Simulation summary

formula, symmetry, case, method, Bader charge of Ga (at the transition state) [e], magnetic moment of Ga (at the transition state) [μB], relaxation volume (at the transition state) [Å³], shortest Ga-W distance (at the transition state) [Å]
W, "Pm-3n, cubic", "vacancy-mediated Ga diffusion, replacing tungsten, with a tungsten-site vacancy as its partner", DFT-r2SCAN, -0.17, 0, -7.8, 2.54